Computed values

the reaction Ir(CH2CHCH2)(CO)3* → Ir(CO)3* + CH2CHCH2* on Ir(211) precovered with 7.7 NH per nm², 1.82 nm² cell
functional: harmonic transition-state theory on optB88-vdW//rev-vdW-DF2
remark: the same calculation in rev-vdW-DF2 missed its lab check on clean surfaces' barriers; the barrier may be far too high, as the path may not begin at the reactant's lowest pose; may be too fast, as any rise to the separated fragments isn't counted
log10 of the reaction probability per collision from the gas (300 °C, if the layer doesn't block it): 0.0